Calculated properties

## Mo(321) surface reaction H* + AlF* → HF* + Al*
rev-vdW-DF2 results
Al-F distance in the transition state (breaking bond): 3.01 Å
F-H distance in the transition state (forming bond): 0.96 Å
magnitude of the transition state's imaginary frequency (rigid slab): 32 cm-1
net Bader charge on the adsorbate in the transition state: 0.40 e
zero-point correction to the forward barrier: 0.04 eV

## AlHF* dissociation to AlH* + F* on the NiAl(110) surface exposing both Al and Ni
rev-vdW-DF2 results
Al-F distance in the transition state (breaking bond): 2.87 Å
magnitude of the transition state's imaginary frequency (rigid slab): 41 cm-1
net Bader charge on the adsorbate in the transition state: -0.03 e
zero-point correction to the forward barrier: -0.03 eV

## surface reaction Al(C2H5)F* → Al(C2H5)* + F* on the Al-terminated γ-TiAl(110) surface
rev-vdW-DF2 results
Al-F distance in the transition state (breaking bond): 3.68 Å
magnitude of the transition state's imaginary frequency (rigid slab): 45 cm-1
zero-point correction to the forward barrier: -0.01 eV

## Al(CH3)3F* dissociation to Al(CH3)3* + F* on the IrAl(110) surface exposing both Al and Ir
rev-vdW-DF2 results
Al-F distance in the transition state (breaking bond): 5.25 Å
magnitude of the transition state's imaginary frequency (rigid slab): 79 cm-1
net Bader charge on the adsorbate in the transition state: 0.01 e
zero-point correction to the forward barrier: -0.03 eV

## the reaction AlF* + H* → Al* + HF* on Al-terminated Al3Ta(110)
rev-vdW-DF2 results
remark: a lower path, on which other bonds change too, may exist
Al-F distance in the transition state (breaking bond): 1.98 Å
F-H distance in the transition state (forming bond): 1.20 Å
magnitude of the transition state's imaginary frequency (rigid slab): 986 cm-1
net Bader charge on the adsorbate in the transition state: -0.23 e
zero-point correction to the forward barrier: -0.08 eV

## AlHF* dissociation to AlH* + F* on the RhAl(110) surface exposing both Al and Rh
rev-vdW-DF2 results
Al-F distance in the transition state (breaking bond): 2.59 Å
magnitude of the transition state's imaginary frequency (rigid slab): 126 cm-1
net Bader charge on the adsorbate in the transition state: 0.14 e
zero-point correction to the forward barrier: -0.01 eV